Simulation summary

formula; symmetry; method; calculated band gap [eV]
hexagonal magnesium scandium tungsten nitride MgSc2WN4; P63/mmc; r²SCAN; 0.34